[DFT-r2SCAN] GaP (gallium phosphide), (Cd_Ga + N_P) complex, charge -1, atom: Ga with 1 N at 1.99 Å and 3 P at 2.39 to 2.42 Å, 2.0 Å from the defect: net Bader charge on Ga in the ground state = 0.99 e, shift in the QTAIM atomic charge of Ga from its value in the defect-free crystal = 0.19 e
[DFT-r2SCAN] VN (vanadium nitride) (space group No. 187), vacancy-mediated migration of gallium, N-site substitutional–vacancy pair, vacancy also on the N site (remark: a structure wasn't relaxed in its final electronic state): q_Bader(Ga) at the transition state = -0.54 e, magnetic moment of Ga at the transition state = 0 μ_B, saddle-point relaxation volume = 15.3 Å3, d_min(Ga-V) at the TS = 2.18 Å, d_min(Ga-N) at the TS = 2.68 Å
[DFT-r2SCAN] GaAs (gallium arsenide), (Mg_Ga + O_As) complex, q = 0: mean Bader charge per atom for 2 Ga atoms lying 4.1 Å from the defect center = 0.66 e, mean Bader charge per atom for 2 As atoms lying 4.6 Å from the defect center = -0.67 e, Bader charge on a single As atom at 5.0 Å from the defect centre = -0.66 e
[DFT-r2SCAN] β-gallium oxide (space group No. 12), (Al_Ga + Li_Ga) complex, charge state -2, at the Ga site coordinated by 6 O at 1.94–2.07 Å: Bader charge on a single Ga atom at 2.7 Å from the defect centre = 2.00 e, Bader charge on a single Ga atom at 2.8 Å from the defect centre = 1.89 e, Bader charge on a single O atom at 3.2 Å from the defect centre = -1.39 e, net Bader charge of one oxygen atom located 3.4 Å from the center of the defect, for the lower-valued of 2 kinds of site there = -1.37 e, Bader charge on a single O atom at 3.4 Å from the defect centre, the higher of 2 distinct values there = -1.31 e, Bader charge on a single O atom at 3.5 Å from the defect centre = -1.31 e
[r2SCAN on r2SCAN+rVV10 geometries] hydroxyl-terminated α-Al2O3(0001) at a bridging OH coverage of 15.3 nm⁻², Ga atom (in Cl5Ga2; bonded to 3 Cl, and to 3 O of the surface) of the adsorbed product of the step O-H* + Ga2Cl6 → O-Ga2Cl5* + HCl, surface coverage 0.73 nm⁻² (remark: the product may have lower forms): Ga Bader charge (ground state) = 1.80 e, Ga Bader charge (core-hole state, incl. hole charge) = 2.10 e, ΔN_Bader of the adsorbate (core-hole state minus ground state, overestimates charge transfer) = 0.27
[DFT-r2SCAN] wurtzite ZnO (space group P63mc), Cu on Zn's site next to Ga on Zn's site, charge 0, atom: Ga with 4 O at 1.83 to 1.89 Å, part of the defect: net Bader charge on Ga in the ground state = 1.85 e
[DFT-r2SCAN] WSi2 (tungsten disilicide) (space group No. 139), vacancy-mediated migration of gallium, Si-site substitutional–vacancy pair, vacancy also on the Si site: q_Bader(Ga) at the transition state = 0.13 e, magnetic moment of Ga at the transition state = 0 μ_B, saddle-point relaxation volume = 1.9 Å3, d_min(Ga-Si) at the TS = 2.56 Å, d_min(Ga-W) at the TS = 2.64 Å
[DFT-r2SCAN] rutile GeO2 (space group P42/mnm), As on Ge's site next to Ga on Ge's site, charge 0, atom: Ga with 6 O at 1.92 to 1.97 Å, part of the defect: net Bader charge on Ga in the ground state = 2.04 e
[DFT-r2SCAN] an extra Ga atom in amorphous HfO2, charge +1, mean over cells' lowest sites (remark: a learned potential made the glass): Ga Bader charge = 0.82 e, total magnetisation = 0.0 μ_B
[DFT-r2SCAN] wurtzite GaN (space group P63mc), Li on Ga's site next to a vacancy of N, charge +1, atom: Ga with 3 N at 1.86 to 1.88 Å, 2.3 Å from the defect: net Bader charge on Ga in the ground state = 1.48 e, shift in the QTAIM atomic charge of Ga from its value in the defect-free crystal = -0.13 e
[DFT-r2SCAN] ZrSi2 (zirconium disilicide) (space group No. 63), diffusion of interstitial gallium, with b the longest axis and c the shortest: gallium Bader net charge in the minimum-energy state = -0.28 e, magnetic moment of Ga in the lowest-energy state = 0 μ_B, ΔV_rel (ground state) = 16.5 Å3, d_min(Ga-Si) in the lowest-energy configuration = 2.35 Å, d_min(Ga-Zr) in the lowest-energy configuration = 2.66 Å
[DFT-r2SCAN] Ti3SiC2 (titanium silicon carbide) (space group No. 194), diffusion of interstitial gallium: gallium Bader net charge in the minimum-energy state = -0.77 e, magnetic moment of Ga in the lowest-energy state = 0 μ_B, ΔV_rel (ground state) = 12.0 Å3, d_min(Ga-Ti) in the lowest-energy configuration = 2.71 Å, d_min(Ga-Si) in the lowest-energy configuration = 2.94 Å
[DFT-r2SCAN] WC (space group P-6m2), Ga migration by the interstitial mechanism: q_Bader(Ga) at the transition state = 0.21 e, magnetic moment of Ga at the transition state = 0 μ_B, saddle-point relaxation volume = 15.9 Å3, d_min(Ga-C) at the TS = 2.00 Å, d_min(Ga-W) at the TS = 2.25 Å
[DFT-r2SCAN] TaN (tantalum nitride) (space group No. 187), Ga_N defect: net Bader charge of gallium = -0.85 e, magnetic moment on the Ga atom = 0 μ_B, relaxation volume = 13.6 Å3, d_min(Ga-Ta) = 2.35 Å, d_min(Ga-N) = 2.94 Å
[r2SCAN on r2SCAN+rVV10 geometries] β-Si3N4(0001) (6.0 OH/nm², 6.0 NH/nm²), Ga atom (bonded to 3 C, and to O of the surface) of intact adsorbed GaEt3, surface coverage 0.67 nm⁻² (remark: the surface is metastable, as it has a lower form): Ga Bader charge (ground state) = 1.28 e, Ga Bader charge (core-hole state, incl. hole charge) = 1.54 e, ΔN_Bader of the adsorbate (core-hole state minus ground state, overestimates charge transfer) = 0.10
[DFT-r2SCAN] Ru2Al3 (space group No. 139), vacancy-mediated migration of gallium, Al-site substitutional–vacancy pair, vacancy also on the Al site: q_Bader(Ga) at the transition state = -0.06 e, magnetic moment of Ga at the transition state = 0 μ_B, saddle-point relaxation volume = -5.9 Å3, d_min(Ga-Ru) at the TS = 2.50 Å, d_min(Ga-Al) at the TS = 2.56 Å